| compound | symmetry | case | functional | result |
|---|---|---|---|---|
| ZnAl2SeTe3 | P1, no. 1 | under uniaxial strain of -2.25% in the [001] direction | DFT-r2SCAN | lowest zone-center optical phonon frequency (negative if imaginary) 65.97 cm⁻¹; mean electronic dielectric constant ε∞ 6.942; static refractive index n(0) averaged over directions 2.635 |
| Co2Fe3 | C2/m, no. 12 | biaxial ε∥ = +2.4%, (001) plane | N12 | computed band gap 0.00 eV |
| Nb3C2 | P4/mbm, no. 127 | - | SOGGA | N(E) within ~0.2 eV of EF 0.428 states/eV per atom |
| Ge2Sn7C | R3m, no. 160 | - | GFN1-xTB (tight binding) | atomic volume 26.8 Å3/atom |